Simulation summary

Task: estimate the an independent-particle absorption spectrum (r2SCAN+rVV10, shifted to HSE06's gap) result for TaCuAg₂Te₄ in P-42m.
Answer: calculated height of the onset of absorption above the band gap 0.62 eV, birefringence at 589 nm 0.264 and refractive index at 589 nm 3.38